DFT results

first transition state for Si–O bond cleavage in Si(OSiH$_{3}$)F$_{2}$-OSiH$_{3}$ (SiO$_{2}$ cluster model) by HF in water, 6 further explicit waters, etchant at 1 mol/L, associative path; at this point: Si-F forms by B3LYP-D4/C-PCM => Si–O distance to the leaving group 1.609 Å, absolute value of the imaginary frequency 116 cm^-1, bond-forming Si–F distance 2.386 Å, ∠(incoming group···central atom–leaving group) 80 degrees
gas-phase reaction GaH2Ph → GaH2 + Ph by a collision-limit estimate on ωB97M(2)//PBE0-D3(BJ) (remark: not checked against measurements) => log10 of an upper bound on the high-pressure rate constant in s⁻¹ at 200 °C -22.7, log10 of an upper bound on the high-pressure rate constant in s⁻¹ at 300 °C -15.5, log10 of an upper bound on the high-pressure rate constant in s⁻¹ at 400 °C -10.5
amorphous InGaZnO4, O atom (of a hydroxyl; neighbours Ga at 1.93 Å (which has 4 O), Ga at 1.95 Å (5 O); H at 0.978 Å; 0.98 Å from the defect) at interstitial H (charge +1; as a hydroxyl; nearest metals Ga at 2.4 Å, Ga at 2.5 Å, Zn at 2.7 Å, Ga at 3.0 Å and Ga at 3.1 Å) by HSE06 ΔSCF on r²SCAN geometries (remark: a learned potential made the glass; without the cell's charged background, about 0.2 eV higher per unit of positive charge) => core-electron binding energy shift ΔCEBE of O 1s from the O mean in the defect-free film 2.34 eV
Ru_Ti at the (011) twin boundary in C54 TiSi$_{2}$, substituting on the most compressed Ti site, one solute atom per 1.13 nm², with a the shortest axis and c the longest by r2SCAN (remark: not checked against measurements) => solute binding energy relative to a substitutional site in bulk TiSi$_{2}$, negative if bound 0.09 eV
elementary step BBB* + * → B2* + B* on CoSi$_{2}$(111) with Si termination by harmonic transition-state theory on rev-vdW-DF2 (remark: this method missed its lab check on barriers; the saddle has no imaginary mode on a rigid slab; the surface itself rearranges; a lower path, on which other bonds change too, may exist) => common logarithm of the rate constant of the back reaction in s⁻¹ per site, at 300 °C and unit coverages 3.6
zinc and tantalum co-doped AlN, rocksalt phase, at 4.17% and 2.08% of the cation sites, respectively, fully relaxed, single Al$_{45}$Zn$_{2}$TaN$_{48}$ SQS by r2SCAN (remark: not checked against measurements) => a 4.065 Å
O interstitial in 1:1:4 (In:Ga:Zn) amorphous In-Ga-Zn oxide, at a site where it rests at charge 0 as a peroxide ion, with O bonded to Zn at 1.94 Å, Zn at 1.94 Å, In at 2.54 Å, and O bonded to In at 2.12 Å, Zn at 2.21 Å, Fermi level at the conduction band minimum, against ½O2 by HISS (remark: a learned potential made the glass; not checked against measurements, and a related check on crystals missed; a single hole may be bound too weakly; one site in one model; a lower form of another sort isn't counted) => energy of formation for charge state -1 -0.12 eV
clean Mo(110), tricarbonyl(cycloheptatriene)molybdenum adsorbed on a full inhibitor layer of butylphosphonic acid (bound by BuPO3H2 → PC4H10O3* + ½ H2; 5.9 per nm²), less one molecule per cell,, cell footprint 1.54 nm², gas pressure set to 10 Pa by transition-state theory on optB88-vdW//r²SCAN+rVV10 (remark: not checked against measurements; the reference layer relaxed to a lower form; with estimated vibrations) => log10 of the equilibrium fractional coverage by the intact molecule at 250 °C, ignoring reactions -7.6
wurtzite AlN co-doped with Zn (8.33% of cation sites) and Hf (8.33% of cation sites), (0001) film, -3% biaxial strain, one Al$_{40}$Zn$_{4}$Hf$_{4}$N$_{48}$ SQS, single-domain by r2SCAN (remark: not checked against measurements) => stiffness tensor element c$_{11}$ 407 GPa, stiffness tensor element c$_{12}$ 180 GPa, stiffness tensor element c$_{13}$ 122 GPa, stiffness tensor element c$_{33}$ 400 GPa, stiffness tensor element c$_{44}$ 91 GPa
Si–O hydrolysis (cluster: Si(OH)$_{3}$-OSiH$_{3}$, model for: SiO$_{2}$, reagent and solvent: water), associative mechanism, in pure water, 3 extra water molecules treated explicitly by PBE0-D3(BJ)/SMD//B3LYP-D4 (remark: this method missed its lab check; the change with temperature is unreliable) => lg(k/s⁻¹) per bond from Eyring theory in pure H2O at 80 °C -0.6, lg(k/s⁻¹) per bond from Eyring theory in pure H2O at 160 °C 0.1
bare W(110), In atom (in CH3In; bonded to C, and to 4 W of the surface) of reacted InMe3 (split into CH3In (on W) and 2 × CH3 (on W)), coverage 0.88 per nm² by r²SCAN ΔSCF on r²SCAN+rVV10 geometries (remark: its lab check passed, but had no case like this; its calibration, in a metal, may not carry over; other products may be lower) => In 3d5/2 core-level binding energy relative to E$_{F}$ (calibrated against one experimental peak) 443.42 eV
gas-phase reaction [Ga(iBu)3]2 → 2 Ga(iBu)3 by PBE0-D3(BJ) (remark: the dimer is a loose pair) => heat of dissociation at 298 K 30.6 kJ/mol, reaction entropy at a temperature of 298 K and a pressure of 1 bar 188 J/(mol K)